EAM (force field) run on ordered TaW0.8Mo0.2 [P4/mmm] finished: bulk modulus = 237 GPa
PET-MAD-S 1.6 (machine-learned potential) run on ZnHg3Te4 [Pmn21] finished: bulk modulus = 41 GPa
PBEsol run on AgAuCu2In8 [I4/mmm] finished: bulk modulus = 67 GPa
SevenNet-0 (machine-learned potential) run on Zr4TaC4 [I4/m] finished: bulk modulus = 202 GPa
rev-vdW-DF2 run on CsRb2K2LiBi2 [R-3m] finished: bulk modulus = 11 GPa
PBEsol run on CsCo3O6 [C2/m] finished: bulk modulus = 72 GPa
PET-OMAD-S (machine-learned potential) run on Pb2AuI7 [P-1] finished: bulk modulus = 12 GPa
r²SCAN run on zinc-blende BePo [F-43m] finished: bulk modulus = 51 GPa